DFT results

The band of the bend of OH bonded to Si (mixed with the Si-O stretch of OH bonded to Si; motion of the slab's own bonds; the higher in wavenumber of 2 such; one mode per cell) at the reacting site before the step O-SiMe3* + AlMe2(OiPr) → O-AlMe(OiPr)* + SiMe4 (earlier: SiMe3(NMe2) binds at O-H and loses NMe2 as HNMe2) on OH-terminated α-cristobalite SiO₂(101) with 4.9 single Si-OH groups per nm² (supercell cross-section 1.6 nm²) was studied in GGA-PBEsol (remark: not checked against measurements; rough, from few k-points), where its total in-plane IR intensity per cell (both components added) equals 81 km/mol.